DFT results

Task: estimate the PBEsol result for Y2ZnAl3 in Fmmm.
Answer: density of states within about 0.4 eV of the Fermi level 0.519 states/eV per atom

Q: What does r²SCAN give for the point defect Sn_Nb in rhombohedral zirconium titanium niobium nitride Zr2Ti2NbN5 in R-3m (1 of 4 replaced)?
A: The density of states within about 0.4 eV of the Fermi level is 0.396 states/eV per atom.

Q: What does HSE06 give for hexagonal intermetallic LaAg2Sn in P63/mmc?
A: The density of states within about 0.4 eV of the Fermi level is 0.526 states/eV per atom.

Q: What does rev-vdW-DF2 give for a neutral Pt vacancy in Mg3Y3Pt2Al in P31m (54-atom cell)?
A: The density of states within about 0.4 eV of the Fermi level is 0.702 states/eV per atom.

Q: What does HSE06 give for monoclinic NbMo4WCN5 in Pm?
A: The density of states within about 0.4 eV of the Fermi level is 0.342 states/eV per atom and the energy of mixing from NbW5CN5 and NbMo5CN5 in the Pm structure is -11.68 meV/atom.

Task: estimate the r²SCAN result for the point defect Ag_Bi in cubic intermetallic Nb3Bi in Pm-3n (1 of 8 replaced).
Answer: density of states within about 0.4 eV of the Fermi level 0.907 states/eV per atom

Task: estimate the AM05 result for Sc3Ga in Pm-3m.
Answer: density of states within about 0.4 eV of the Fermi level 1.349 states/eV per atom

Q: What does PBEsol give for Zr2Rh2InGa in Amm2?
A: The density of states within about 0.4 eV of the Fermi level is 0.713 states/eV per atom and the energy of mixing from ZrRhGa and ZrRhIn in the P-6m2 structure is 21.80 meV/atom.

Task: estimate the r²SCAN result for rhombohedral intermetallic Sr5Mg in R32.
Answer: density of states within about 0.4 eV of the Fermi level 1.239 states/eV per atom

Task: estimate the r²SCAN result for the point defect In_Tl in trigonal intermetallic YPdTl in P31m (1 of 9 replaced).
Answer: density of states within about 0.4 eV of the Fermi level 0.582 states/eV per atom

Task: estimate the r²SCAN result for the point defect Ag_Cr in A15 Cr3Si (1 of 24 replaced).
Answer: density of states within about 0.4 eV of the Fermi level 0.720 states/eV per atom

Q: What does HSE06 give for the point defect V_Ge[0] in orthorhombic Ag3GeS4 in Pmn21 (32-atom supercell)?
A: The density of states within about 0.4 eV of the Fermi level is 0.386 states/eV per atom.

Q: What does HSE06 give for Rh substituting for Sb in Cu3SbSe4 in I-42m (1 in 4)?
A: The density of states within about 0.4 eV of the Fermi level is 0.085 states/eV per atom.

Task: estimate the PBEsol result for the point defect Cr_Fe in tetragonal intermetallic Ta4FeCu in P4/mcc (1 of 4 replaced).
Answer: density of states within about 0.4 eV of the Fermi level 1.037 states/eV per atom, spin polarisation near the Fermi level 0.90 %, net spin moment of the cell 2.509 μB and largest spin moment on one atom 0.719 μB

Q: What does PBEsol give for a neutral Ru-on-Pd antisite in ZrRuPdGa in I-4m2 (32-atom cell)?
A: The density of states within about 0.4 eV of the Fermi level is 0.389 states/eV per atom.

Task: estimate the HSE06 result for the point defect V_Ag[0] (next to 5 Ag, 2 Al and 5 Cu) in monoclinic intermetallic Ag5Cu6Al in Cm (36-atom supercell).
Answer: density of states within about 0.4 eV of the Fermi level 0.222 states/eV per atom